## RbCuZnSe2 in No. 67
PET-MAD-S 1.6 (machine-learned potential) results
bulk modulus: 23 GPa

## VRuCoSi3 in No. 160, biaxial ε_∥ = -2%, (0001) plane
GGA-PBEsol results
volume: 14 Å³/atom

## ordered CdS0.5Se0.25Te0.25 in No. 160, +1.5% strain along [1-100], no Poisson relaxation
r²SCAN results
mean distance to the nearest neighbour: 2.615 Å
shortest distance from Cd to its first shell of neighbours: 2.543 Å
longest distance from Cd to its first shell of neighbours: 2.836 Å

## Ni4AuIn3 in No. 123
rev-vdW-DF2 results
theoretical band gap: 0.0 eV

## BaCu4As2 in Cmmm
r²SCAN results
lattice constant a: 4.086 Å
lattice constant b: 15.34 Å
lattice constant c: 4.124 Å
density: 6.958 g/cm³
mean distance to the nearest neighbour: 2.546 Å
shortest distance from Ba to its first shell of neighbours: 3.434 Å

## 2H-tungsten diselenide, biaxial ε_∥ = +1.5%, (0001) plane
optB88-vdW results
energy relative to the unstrained cell: 6.254 meV/atom
mean in-plane stress, positive in tension: 3.038 GPa

## ZnSnSbBi in No. 160
MS2 results
remark: doubtful: it includes the strain energy of another functional's geometry
energy of formation: 0.1 eV/atom

## VW3 in Immm, on the lattice of TaW3
GGA-PBEsol results
density of states within about 0.2 eV of the Fermi level: 0.427 states/eV per atom
mean Fermi velocity: 6.598 10⁵ m/s
Drude plasma energy (mean over directions): 6.159 eV
resistivity times mean free path, ρλ (mean over directions): 10.46 10⁻¹⁶ Ω m²